Calculated properties

## GeSn3 in I-42d
GGA-PBEsol results
theoretical E_gap: 0.00 eV

## hexagonal Sc₃CoAl₃Ge₂ in P-62m, #189, (10-10) plane strained biaxially by +1.5%, remaining dimensions unchanged
r²SCAN results
theoretical E_gap: 0.00 eV

## monoclinic BiSb₃STe₅ in Pm, #6
HSE06+D3(BJ) results
theoretical E_gap: 0.52 eV

## rhombohedral ordered Mg₀.₂Zn₀.₈S₀.₆Se₀.₄ in R3m, #160, uniaxial strain ∥ [1-100]: +2.4%
HSE results
theoretical E_gap: 2.52 eV

## hexagonal Zn₄InGaO₇ in P6₃/mmc, #194, (11-20)-plane biaxial strain: -2.4%
r²SCAN results
theoretical E_gap: 1.56 eV
observed: Zn4InGaO7 (amorphous): optical gap 2.85 eV (298 K, nominal target composition, film Zn content differs, Tauc plot)

## orthorhombic Ba₂Mn₂FeCoP₄ in C222, #21, P = 3 GPa
HSEsol+SOC results
theoretical E_gap: 0.00 eV

## Hg2SnGeP4 in I-4
B1WC results
theoretical E_gap: 0.76 eV

## tetragonal ordered Hg₀.₂₅Cd₀.₇₅Te in I-42m, #121
mTASK results
theoretical E_gap: 1.35 eV
observed: Hg0.25Cd0.75Te (alloy, F-43m): optical gap 1.15 eV (film, electrodeposited as x = 0.72, annealed at 300 C with Hg loss, optical absorption)

## monoclinic La₂Ag₃In in Cm, #8
r2SCAN+D3(BJ) results
theoretical E_gap: 0.00 eV

## monoclinic ZrNbVN₃ in Cm, #8, cell parameters taken from TaNbVN₃
HSE results
theoretical E_gap: 0.00 eV

## tetragonal Mg₃Sc₄Ru in P4/mmm, #123
HSE results
theoretical E_gap: 0.00 eV

## tetragonal Ti₄V₄C₃N in I4mm, #107
HSE results
theoretical E_gap: 0.00 eV

## orthorhombic ordered Rb₀.₅K₀.₅BrF in Cmcm, #63, (100)-plane biaxial strain: +3%
HISS results
theoretical E_gap: 3.91 eV

## monoclinic LaYTl₂Te₂S₂ in P2/m, #10
HSE results
theoretical E_gap: 1.15 eV

## trigonal In₂AlN₃ in P-3m1, #164, (0001)-plane biaxial strain: -2.4%
HSE results
theoretical E_gap: 2.44 eV

## orthorhombic Sc₃As₂S in Immm, #71
HSE results
theoretical E_gap: 0.00 eV